DFT results

WC predicts that Cu3Sn (0001) [P63/mmc] (t_film = 6.4 Å) (remark: doubtful: it includes the strain energy of another functional's geometry) has an E_surf of 1.2 J/m2.

GGA-PBEsol predicts that ThCr2Si2-type As2BaPd2 (1 0 0) [I4/mmm] (t_film = 4.4 Å) has an E_surf of 0.7 J/m2.

PET-MAD-S 1.6 (machine-learned potential) gives D023-Ga3Zr (1 0 0) (t_film = 6.0 Å) an E_surf of 1.4 J/m2.

GGA-PBEsol gives the (0001) surface of InGaO3 [R-3] (4.7 Å film) an E_surf of 1.3 J/m2.

GGA-PBEsol gives Cd2HgS2Se (11-20) [P3m1] (t_film = 8.4 Å) an E_surf of 0.3 J/m2.

PET-MAD-S 1.6 (machine-learned potential) gives Ag2CdLi (1 1 0) [Fm-3m] (t_film = 11.7 Å) an E_surf of 0.7 J/m2.

r²SCAN gives the (0 1 0) surface of lautite (AsCuS) (t_film = 3.8 Å) (remark: doubtful: it includes the strain energy of another functional's geometry) an E_surf of 0.4 J/m2.

GGA-PBE gives AuLi3 (1 1 0) [Fm-3m] (t_film = 8.8 Å) (remark: doubtful: it includes the strain energy of another functional's geometry) an E_surf of 0.6 J/m2.

GGA-PBEsol gives Ba2CuO3 (0 1 0) [Immm] (t_film = 6.2 Å) an E_surf of 0.9 J/m2.

LDA gives the (100) surface of AgNiIn [I4mm] (7.9 Å film) an E_surf of 1.7 J/m2.

GGA-PBE predicts that Al4CoRu (11-20) [R-3m] (t_film = 4.1 Å) has an E_surf of 1.5 J/m2.

GGA-PBEsol predicts that AlInMgO4 (11-20) [R3m] (t_film = 4.9 Å) has an E_surf of 1.4 J/m2.